beta-cobalt aluminide | PBEsol | density of states N(E) averaged over approximately E_F ± 0.4 eV: 0.430 states/eV per atom
WSiC2 (R3m, no. 160) | PET-OMat-S (machine-learned potential) | cell volume per atom: 11.7 Å3/atom